Calculated properties

## In2GaAl5N8 (Cm)
DFT (LDA) results
formation enthalpy: -1.20 eV per atom

## TiAu6Zn (P4/mmm)
DFT-HSE06 results
remark: doubtful: it relaxed to a cell whose proportions differ from the given one's by over 8%
formation enthalpy: -0.16 eV per atom